HSE06-D3(BJ)//r2SCAN+rVV10 run on bare anatase TiO2(101), etch step HCl(g) → Cl (on 1 Ti) + H (on 1 O) (HCl splitting its H-Cl bond, starting over Ti and O), 1.16 nm² cell (remark: not checked against measurements) finished: adsorption energy before reaction (negative if bound) = -0.57 eV, reaction energy (from the separated reactants to the product) = -1.08 eV
harmonic transition-state theory on optB88-vdW//rev-vdW-DF2 run on the reaction MoOCl4* → MoCl4* + O* on Si-terminated tetragonal MoSi2(112) precovered with 12.1 O per nm², 1.24 nm² cell (remark: the same calculation in rev-vdW-DF2 missed its lab check on clean surfaces' barriers; the surface itself rearranges; an adsorbed state may be short-lived; it may split as it lands; the layer has a lower arrangement that the search missed; the barrier may be too high, as the path starts above the reactants' lowest state; may include a further rebuilding of the surface; may be too fast, as any rise to the separated fragments isn't counted) finished: log10 of the forward rate constant in s⁻¹ (200 °C) = -14.9, log10 of the forward rate constant in s⁻¹ (300 °C) = -9.9, log10 of the forward rate constant in s⁻¹ (400 °C) = -6.3
r2SCAN run on amorphous InGaZnO4, O atom (bonded to 2 Ga and 2 Zn; 3.35 Å from the defect) at an O vacancy holding one H (charge -1; as H on metal; the missing O was bonded to 1 In and 3 Zn; nearest metals In at 1.4 Å, Zn at 2.2 Å, Zn at 2.4 Å, Zn at 3.0 Å and In at 3.2 Å) (remark: not checked against measurements; a learned potential made the glass; metals trap two of the electrons, and in HSE06 such forms are almost never as stable as charge +1; includes a lasting rearrangement of the glass; without the cell's charged background, about 0.2 eV higher per unit of positive charge; with the core hole its sign may differ) finished: initial-state O 1s binding-energy shift (relative to its element's mean in the defect-free film) = -0.13 eV, initial-state O 1s binding-energy shift (relative to the same atom without the defect) = -0.20 eV
one-shot HSE06 on r2SCAN+rVV10 orbitals and geometries run on isolated slab with 3 metal-atom layers built from bulk non-polar Pbcn Hf0.5Zr0.5O2 in the (101) orientation, indexed with a = 4.9 Å, b = 5.7 Å, c = 5.2 Å, alternating Hf/Zr layers, no adsorbates (remark: not checked against measurements; the film left that phase as it relaxed, and what it became depends on the search; the k-mesh can miss a band edge) finished: ionisation energy (face with the higher vacuum level) = 7.76 eV, ionisation energy (face with the lower vacuum level) = 7.73 eV, electron affinity (face with the higher vacuum level) = 2.23 eV, electron affinity (face with the lower vacuum level) = 2.20 eV, calculated band gap (counting any surface states) = 5.5 eV
TASK on r2SCAN geometries run on As-substituted 3C-SiC (F-43m) at a doping level of 1.5×10²¹ atoms/cm³ (3.12% of C lattice positions), neutral dopants arranged periodically, fixed undoped r2SCAN cell, without spin-orbit interaction (remark: the same calculation in HSE06 missed its lab check; the Fermi level is uncertain) finished: Fermi level above the valence band edge = 2.397 eV
rev-vdW-DF2//r2SCAN+rVV10 run on α-quartz SiO2(0001) with 9.7 geminal silanols per nm², etch step (*O)Si(OH)3 + H3PO4(g) → *OH + Si(OH)3(OPO(OH)2)(g) (H3PO4 breaking the last Si-O back bond; once the site has reacted with 1 H2O), 1.44 nm² cell (remark: r2SCAN+rVV10 missed its lab check on barriers; a barrierless path may exist; a higher saddle may lie on the way) finished: activation barrier (from the adsorbed state) = 1.50 eV, transition-state energy (relative to the separated reactants) = 0.37 eV, reverse barrier (from the adsorbed products) = 1.21 eV, overall barrier (largest rise from any state to a later one, desorption included) = 1.64 eV
unimolecular rate theory on ωB97M(2)//PBE0-D3(BJ) run on gaseous WO2F, 10 Pa partial pressure, N2 buffer gas at 100 Pa (remark: the same calculation in ωB97M-V missed its lab check on main-group rates) finished: log10 of an upper bound on the total one-step unimolecular decomposition rate in s⁻¹ (100 °C) = -68.7, log10 of an upper bound on the total one-step unimolecular decomposition rate in s⁻¹ (200 °C) = -51.4, log10 of an upper bound on the total one-step unimolecular decomposition rate in s⁻¹ (300 °C) = -40.2, log10 of an upper bound on the total one-step unimolecular decomposition rate in s⁻¹ (400 °C) = -32.4
LDA run on ZrO2 in the tetragonal P42/nmc phase with 37.5% titanium substitution on the cation sublattice, stress-free, Zr20Ti12O64 SQS supercell, one configuration (remark: the same calculation in r2SCAN+rVV10 missed its lab check; the tetragonal cell is distorted, and is tetragonal only on average) finished: mean static permittivity (at fixed strain) = 44.7, lowest principal static permittivity (at fixed strain) = 23.1, middle principal static permittivity (at fixed strain) = 48.8, highest principal static permittivity (at fixed strain) = 62.1
transition-state theory on r2SCAN+rVV10 run on clean p(2×2)-reconstructed Ge(100) surface with asymmetric dimers, GeH4 adsorbed, cell footprint 1.28 nm² finished: Arrhenius activation energy of molecular desorption (250 °C) = 0.32 eV, log10 of the prefactor of molecular desorption in s⁻¹ (250 °C) = 14.5, log10 of the rate constant of molecular desorption in s⁻¹ (150 °C) = 10.7, log10 of the rate constant of molecular desorption in s⁻¹ (250 °C) = 11.5, log10 of the rate constant of molecular desorption in s⁻¹ (350 °C) = 12.0, log10 of the rate constant of molecular desorption in s⁻¹ (450 °C) = 12.3
transition-state theory on r2SCAN+rVV10 (no better than guessing on published processes) run on bare Mo(110) versus amorphous SiO2 with 4.1 OH per nm², initial uptake of triethylaluminium after the inhibitor aniline (100 Pa; a full layer wherever it stays), precursor at 10 Pa (remark: this method missed its lab check on sticking probabilities; first steps on ideal surfaces, not a film's selectivity; one patch of a glass that a learned potential made; the slab has a lower form; this approach missed its lab check on selectivity) finished: log10 of the uptake rate on Mo(110) over that on SiO2 (150 °C) = -6.4, log10 of the uptake rate on Mo(110) over that on SiO2 (250 °C) = -6.5, log10 of the uptake rate on Mo(110) over that on SiO2 (350 °C) = -6.5
PBEsol on HSE06 geometries run on wurtzite AlN, O(N)–V(N) center, charge -1, spin 1/2, about Cs symmetry, nucleus: Al with 3 N at 1.92 to 1.93 Å and 1 Al at 2.61 Å, 2.61 Å from the atom with the most spin (remark: the isotropic part lacks core polarization) finished: isotropic ²⁷Al hyperfine coupling a = -26.3 MHz, axial ²⁷Al hyperfine coupling b (A∥ = a + 2b) = 1.94 MHz
r2SCAN run on Co (P6_3/mmc, #194), compressed along the [10-10] axis, cell otherwise free to relax finished: true compressive stress (at 0.8% compressive strain) = 1.40 GPa, true compressive stress (at 1.4% compressive strain) = 2.50 GPa, true compressive stress (at 1.7% compressive strain) = 3.04 GPa, true compressive stress (at 2% compressive strain) = 3.60 GPa, true compressive stress (at 2.5% compressive strain) = 4.33 GPa, true compressive stress (at 3% compressive strain) = 4.69 GPa